Mg5In2 (space group Ibam), r2SCAN structure, axes c < a < b by r2SCAN + Boltzmann transport with a constant mean free path (remark: this method missed its lab check; the bands' parts of the mean Hall coefficient nearly cancel, so unequal scattering could change even its sign) => low-field ordinary Hall constant at 295 K for a field applied along the a direction (positive if hole-like) -1.40 ×10⁻¹⁰ m³/C, initial slope dρ_H/dB of the ordinary Hall resistivity for B ∥ b at 295 K (negative if electron-like) -0.563 ×10⁻¹⁰ m³/C, weak-field ordinary Hall constant at 295 K for a c-axis field (positive if hole-like) 0.937 ×10⁻¹⁰ m³/C, direction-averaged ordinary low-field Hall coefficient RH at 295 K (negative for electrons) -0.342 ×10⁻¹⁰ m³/C
surface reaction AlH(ads) → Al(ads) + H(ads) on Al/Ir-terminated IrAl(110) by RPBE//rev-vdW-DF2 (remark: this method puts whole depositions too far uphill) => reaction energy at infinite separation of the adsorbed species 0.02 eV
gas-phase dissociative ionization e⁻ + Al(MeCp)Me2 → AlMe2⁺ + MeCp + 2 e⁻ by r2SCAN-D4//ωB97X-D3(BJ) (remark: not checked against measurements) => thermodynamic threshold energy at 0 K 9.42 eV
amorphous HfO2 film surface with an areal OH density of 6.7/nm², reaction O-H* + Hf(OtBu)4 → O-Hf(OtBu)3* + tBuOH (Hf(OtBu)4 = tetrakis(tert-butoxo)hafnium) at a full inhibitor layer of butylphosphonic acid (bound by BuPO3H2 + OH* → PC4H10O3* + H2O; 3.3 per nm²), less one molecule per cell,, 1.19 nm² cell, gas at 10 Pa by transition-state theory on optB88-vdW//r2SCAN+rVV10 (remark: not checked against measurements; a surface atom is drawn up, over an unknown barrier; an unconfirmed saddle; crowded by its periodic images; one patch of a glass that a learned potential made; with estimated vibrations) => Arrhenius activation energy Ea with the adsorbed state as initial state, T = 250 °C 0.84 eV, lg(k/s⁻¹) for the reaction starting from the adsorbed state, 250 °C 4.2
[HfCl2(OH)3(H2O)]⁻ anion in water, octahedral, singlet by B3LYP-D4/C-PCM with no outer waters => maximum harmonic vibrational wavenumber 3842 cm⁻¹
Zn/Si co-substituted wurtzite AlN with cation-site fractions of 16.7% Zn and 16.7% Si, (0001) film at -1% biaxial strain, one quasi-random Al32Zn8Si8N48 cell by DFT-PBEsol (remark: the same calculation in r2SCAN+rVV10 missed its lab check) => εxx^∞ (x ⊥ c) 4.84, high-frequency dielectric constant parallel to the c axis 5.09
the gas-phase dissociative electron attachment e⁻ + Ge(OH)3 → Ge(OH)2 + OH⁻ by r2SCAN-D4//ωB97X-D3(BJ) (remark: not checked against measurements) => thermodynamic threshold energy at 0 K 0.56 eV
α-quartz SiO2 (space group P3221), S on O's site next to interstitial Cu, charge +1, atom: Si with 3 O at 1.59 to 1.64 Å and 1 S at 2.13 Å, 2.1 Å from the defect by DFT-r2SCAN => Si Bader charge q (ground state) 3.15 e, shift in the QTAIM atomic charge of Si from its value in the defect-free crystal -0.11 e
In on Ge's site in free-standing monolayer GeSe (puckered) by r2SCAN+rVV10 (remark: a lower bound, as the guest's own compounds aren't counted; not checked against measurements) => uncharged-defect formation energy (Ge-rich, μ_In from solid In) -0.12 eV, uncharged-defect formation energy (Se-rich, μ_In from solid In) -0.29 eV
a-Si3N4 surface bearing 4.3 NH2 groups and 4.3 NH groups per nm², dimethylbis(methylcyclopentadienyl)hafnium adsorbed on a full inhibitor layer of acetic acid (bound by AcOH + NH2* → C2H3O2* + NH3; 4.3 per nm²), less one molecule per cell,, 1.16 nm² cell by transition-state theory on ωB97M-V//r2SCAN+rVV10 (remark: not checked against measurements; crowded by its periodic images; one patch of a glass that a learned potential made; the slab has a lower form; with estimated vibrations) => Ea(molecular desorption, 250 °C) in the Arrhenius rate law 1.02 eV, log10(k_des/s⁻¹) for molecular desorption at 150 °C 6.2, log10(k_des/s⁻¹) for molecular desorption at 250 °C 8.6, log10(k_des/s⁻¹) for molecular desorption at 350 °C 10.1
copper (space group Fm-3m), O adatom on the (111) surface, unreconstructed, with the A step (close-packed, with a square microfacet), on the vicinal (557) surface with terraces 12.4 Å wide, one O per 7.6 Å of step, with O at the step, in an hcp hollow, bonded to 2 Cu of the terrace and 1 Cu of the step's foot by DFT-PBEsol (remark: not checked against measurements; on a coarse k-mesh; may be a saddle) => energy relative to the most stable step site 0.44 eV
bare Mo(110) slab, reaction MoO2Cl2 → MoOCl2* + O* at a full inhibitor layer of 1-hexyne (bound by BuCCH → C6H9* + ½ H2; 5.9 per nm²), 1.54 nm² cell by rev-vdW-DF2//r2SCAN+rVV10 (remark: not checked against measurements; the inhibitors move aside, over an unknown barrier) => reaction energy with the products still adsorbed, referenced to the separated reactants -1.08 eV
2-atom Ta cluster on the TiN(111) surface terminated with a monolayer of O substituting for the next N layer, unreacted with the surface by r2SCAN+rVV10 (remark: this method missed its lab check; rests on an intact structure that is metastable against reacting with the surface; its magnetic state differs between methods; an idealized termination) => energy of the heaped or upright form less the flat-lying form 1.25 eV
Σ = 3 [1-10] (11-1)//(-1-15) asymmetrical tilt boundary in NaCl-type TaC by DFT-r2SCAN => r_void,max (void center to nearest nucleus) 2.16 Å
2H-WS2 (P63/mmc) with Ta on 4.17% of the W sites (7.7×10²⁰ cm⁻³), bulk layered crystal, periodic array of neutral dopants, at the undoped r2SCAN+rVV10 lattice, no spin-orbit coupling by HSE06 on r2SCAN+rVV10 geometries (remark: this method missed its lab check) => hole optical effective mass along c from the rigid bands of the pristine host at equal carrier density 0.889 mₑ, optical mass m*_opt normal to c (undoped host, rigid bands, same hole concentration) 0.682 mₑ
polar orthorhombic (Pca21) ZrO2 with Gd on 3.12% of the cation sites and F on 1.56% of the anion sites, stress-free, one quasi-random Zr31GdO63F cell, uniform polarization reversal with the polar and spacer layers swapping roles by HSE06 on r2SCAN+rVV10 geometries (remark: 4f levels left out) => calculated band gap (at the transition state) 5.77 eV
wet-etch step in which HF and H3O⁺ in water jointly break the Sn-O bond of the SnO2 cluster model Sn(OH)2F-OSn(OH)3, 3 further explicit waters, etchant at 1 mol/L, its parts already together, a path on which the metal first binds the new group by LC-ωPBE-D3(BJ)/SMD//B3LYP-D4 (remark: this method missed its lab check; the change with temperature is unreliable; the metal has fewer neighbors than in many solids, so may react far more easily than its film; the metal may hold too few waters; ωB97M-V's barriers on metals are below measured ones; forms with a further bridge, which can be much lower, were left out) => log10 of the reaction rate per bond in 1/s from the Eyring equation at 80 °C with the preassociated etchant complex at 1 M 3.1
[TiO(CHO2)(OH)(H2O)3] (solvent: water), distorted octahedral, singlet, ligand bound by 1 carboxyl O; ligand, in any protonation state: formate by B3LYP-D4/C-PCM with no outer waters => maximum harmonic vibrational wavenumber 3847 cm⁻¹
[Y(NH3)(H2O)7]3+ cation in aqueous media, square antiprismatic, singlet by B3LYP-D4/C-PCM with no outer waters => bond distance between Y and the ammonia nitrogen 2.473 Å, min. Y–water bond length 2.394 Å, length of the longest yttrium–water bond 2.420 Å
the reaction Al(N(CH3)2)Cl* → Al(N(CH3)2)* + Cl* on Al/Co-terminated CoAl(110) by harmonic transition-state theory on RPBE//rev-vdW-DF2 => log10 of the forward rate coefficient in s⁻¹ at 200 °C 9.3, log10 of the forward rate coefficient in s⁻¹ at 300 °C 10.0, log10 of the forward rate coefficient in s⁻¹ at 400 °C 10.5, log10 of the reverse rate coefficient in s⁻¹ per surface site at 300 °C, for unit coverages of the reacting species 8.7
diniobium nitride (space group P-31m), Ni_N, the lowest of the inequivalent sites by RPBE on r2SCAN geometries (remark: not checked against measurements) => Ni impurity formation energy, referenced to bulk Ni and N2 4.69 eV
a free-standing (101) film of 8 cation layers cut from polar orthorhombic (Pca21) Hf0.5Zr0.5O2, polar axis c, Hf and Zr in alternate planes, with 1 × (NH2⁻ added on the positive face and H⁺ added on the negative face) per 37 Å² cell by r2SCAN+rVV10 (remark: not checked against measurements) => average M–NH2 distance for NH2 bridging 2 metal centers on the P+ side 2.33 Å, average Bader charge of NH2 coordinated to 2 cations on the positively polarized surface -0.61 e, mean M–(μ_2-O) bond distance on the face with positive bound charge 2.03 Å, mean Bader charge qB of μ_2-O at the surface on the positive side of the polarization -1.29 e, mean M–(μ_3-O) bond distance on the face with positive bound charge 2.13 Å, mean Bader charge qB of μ_3-O at the surface on the positive side of the polarization -1.33 e
gas-phase abstraction MoH2Cp2 + CH3 → MoHCp2 + CH4 by ωB97X-D3(BJ) => reacting Mo-H bond length in reactant 1 1.67 Å, Mayer bond order (MBO) of the reactive Mo–H bond in the first reactant 0.84, q(Mo) (Hirshfeld, reactant 1) 0.35 e
Mg on free-standing divacancy graphene, where it lands by r2SCAN+rVV10 => net Bader charge of Mg 1.30 e, Hirshfeld moment on Mg 0.31 Bohr magnetons, total magnetization 0 Bohr magnetons, minimum Mg–C separation 2.33 Å